DFT results

| crystal | functional | size of the barrier's strain [%] |
|---|---|---|
| Ga3InPAs3 on Ga2AsSb at −1% strain, anion first | GGA-PBEsol | 2.01 |